DFT results

With r2SCAN molecular dynamics, we obtain for the recoil ejection of SiH from the surface of initially bare Si(111), with adatoms and rest atoms (2×2), then modified (added H: 2.6 per nm²) (SiH group with 3 Si–Si bonds to the solid and its Si at 2.86 Å below the outermost atom, launched as a whole with 8.937 eV along the outward normal, 1.54 nm² surface cell, T = 0 K, single trajectory) a magnetic moment summed over the atomic spheres of the SiH at 7.12 fs of 0.00 Bohr magnetons, a magnetic moment summed over the atomic spheres of the SiH at 14.88 fs of 0.01 Bohr magnetons, a magnetic moment summed over the atomic spheres of the SiH at 24.45 fs of 0.10 Bohr magnetons, a magnetic moment summed over the atomic spheres of the SiH at 36.15 fs of 0.12 Bohr magnetons, a magnetic moment summed over the atomic spheres of the SiH at 52.06 fs of 0.09 Bohr magnetons and a magnetic moment summed over the atomic spheres of the SiH at 75.76 fs of 0.23 Bohr magnetons.